Computed values

Crystal  Case  Theory  Remark  Result
the reaction SiH(CH3)3* → SiH(CH3)2* + CH3* on Ru(0001) precovered with 5.9 CH3 per nm²  1.02 nm² cell  harmonic transition-state theory on rev-vdW-DF2  this method missed its lab check on clean surfaces' barriers; an adsorbed state may be short-lived; only an estimate, as no saddle converged; may be too fast, as any rise to the separated fragments isn't counted  log10 of the forward rate constant in s⁻¹ (200 °C) 4.5; log10 of the forward rate constant in s⁻¹ (300 °C) 5.6; log10 of the forward rate constant in s⁻¹ (400 °C) 6.4
reaction Rh(C2H4)2(Cp)* → Rh(C2H4)(Cp)* + C2H4* on Rh(111) precovered with 12.7 H per nm²  cell cross-section 1.57 nm^2  harmonic transition-state theory on rev-vdW-DF2  this method missed its lab check on clean surfaces' barriers; only an estimate, as no saddle converged; may be too fast, as any rise to the separated fragments isn't counted  log10 of the forward rate constant in s⁻¹ (200 °C) 2.0; log10 of the forward rate constant in s⁻¹ (300 °C) 4.3; log10 of the forward rate constant in s⁻¹ (400 °C) 5.9
O2* → 2 O* on Cp-precovered Ir(111) (1.2 Cp/nm²)  cell cross-section 1.61 nm^2  harmonic transition-state theory on RPBE//rev-vdW-DF2  -  log10 of the forward rate constant in s⁻¹ (200 °C) 13.0; log10 of the forward rate constant in s⁻¹ (300 °C) 13.1; log10 of the forward rate constant in s⁻¹ (400 °C) 13.1; log10 of the backward rate constant in s⁻¹ (300 °C, per site at unit coverages) -5.6